DFT results

compound	symmetry	method	remark	lattice parameter b [Å]	c lattice constant [Å]
triclinic C₂₆H₈Br₂F₁₄N₂O₄	#2	r²SCAN+D3(BJ)	doubtful: two programs disagree under rVV10	11.05	11.38